Computed values

Mn2HfSe4 in P2_1/m / r²SCAN+rVV10 / cell volume per atom: 21.9 Å^3/atom
LaSi3As5 in Pnma / r²SCAN+rVV10 / cell volume per atom: 23.5 Å^3/atom
MnFeAl2 in I4/mmm / DFT (PBEsol) / cell volume per atom: 12.0 Å^3/atom
Li2NiSc2O5 in R3m / r2SCAN meta-GGA / cell volume per atom: 10.0 Å^3/atom
ScAs3S6 in P-1 / r²SCAN+rVV10 / cell volume per atom: 22.4 Å^3/atom
SrLa5Ni2N6 in P4/mmm / r2SCAN meta-GGA / cell volume per atom: 17.7 Å^3/atom
V3Ni6ZnGa2 in P-3m1 / r2SCAN meta-GGA / cell volume per atom: 11.8 Å^3/atom
Ir3InB2 in P-62m / r2SCAN meta-GGA / cell volume per atom: 13.0 Å^3/atom
Cr4GaGeC2 in P6_3/mmc / r2SCAN meta-GGA / cell volume per atom: 12.0 Å^3/atom
Cu3GaO3 in C2/m / r2SCAN meta-GGA / cell volume per atom: 10.9 Å^3/atom
Mn2FeIr in P4/mmm / r2SCAN meta-GGA / cell volume per atom: 13.2 Å^3/atom
MgRu3Sb3 in P2/m / r²SCAN+rVV10 / cell volume per atom: 17.8 Å^3/atom
Pd3InSi4 in C2/m / r2SCAN meta-GGA / cell volume per atom: 17.4 Å^3/atom
Lu2ZnO4 in Fddd / r2SCAN meta-GGA / cell volume per atom: 13.1 Å^3/atom
ordered GeSe0.8S0.2 in Pnma / r²SCAN+rVV10 / cell volume per atom: 23.1 Å^3/atom
AuGaSiO5 in Pnma / r2SCAN meta-GGA / cell volume per atom: 13.7 Å^3/atom
Fe2P3O10Cl in Pmn2_1 / r2SCAN meta-GGA / cell volume per atom: 14.3 Å^3/atom
Ca4MgFe8O17 in C2 / r²SCAN+U / cell volume per atom: 11.7 Å^3/atom
LiBe4N3 in R-3m / r2SCAN meta-GGA / cell volume per atom: 7.0 Å^3/atom
BiRhO3 in Pnma / r2SCAN meta-GGA / cell volume per atom: 12.2 Å^3/atom
CuMgNiCoSe4 in Cmm2 / r²SCAN+rVV10 / cell volume per atom: 19.5 Å^3/atom
NiB8 in C2/m / r2SCAN meta-GGA / cell volume per atom: 7.6 Å^3/atom
CuHfF2 in P1 / r2SCAN meta-GGA / cell volume per atom: 13.0 Å^3/atom
Ca2AlAsO6 in P21/c / r2SCAN meta-GGA / cell volume per atom: 10.1 Å^3/atom
CuCoInO4 in Amm2 / r²SCAN+U / cell volume per atom: 11.5 Å^3/atom
AuSbO in P2_1/c / r²SCAN+rVV10 / cell volume per atom: 19.2 Å^3/atom
ZrVZn in P4mm / r2SCAN meta-GGA / cell volume per atom: 16.7 Å^3/atom
Zr2Ag9As5 in P2_1/m, no spin / r²SCAN+rVV10 / cell volume per atom: 18.4 Å^3/atom
PdAs4 in P21/c / r2SCAN meta-GGA / cell volume per atom: 20.4 Å^3/atom
LiFeRh4Al6 in P4/mmm / DFT (PBEsol) / cell volume per atom: 12.8 Å^3/atom
W3Co2Al in P2/c / r2SCAN meta-GGA / cell volume per atom: 13.6 Å^3/atom
CaTi5Ag in P2_1/m / r2SCAN meta-GGA / cell volume per atom: 20.1 Å^3/atom